[DFT (PBEsol)] Si4GeSn3 (space group R3m), +2% equibiaxial strain in (0001), other strain components zero: softest optical mode frequency at q = 0 (negative if unstable) = 35.84 cm⁻¹
[DFT (r2SCAN)] Sc2Hf2O7 (space group C2/m) (remark: doubtful): electron effective mass = 1.96 m0
[TASK] AlB2N3 (space group I-4m2), at a pressure of 4.5 GPa: computed minimum vertical band gap = 4.728 eV
[hybrid DFT (HSE06)] Ti3Mg5 (space group Pmmm) (remark: doubtful: it relaxed to a cell whose proportions differ from the given one's by over 8%): ΔEf = 0.1 eV atom⁻¹
[DFT (r2SCAN)] Zr3Ru6Sn2Ge (space group Immm): volume = 16 Å³/atom
[hybrid DFT (HSE06)] Na2Cu2ZrS4 (space group C2/m): computed bandgap energy = 0.8 eV
[DFT (PBEsol)] CaLaNi2As2 (space group P-3m1): volume = 19 Å³/atom
[DFT (PBEsol)] Zr2BiSb (space group R3m), -0.75% uniaxial deformation along [0001]: softest optical mode frequency at q = 0 (negative if unstable) = 107.8 cm⁻¹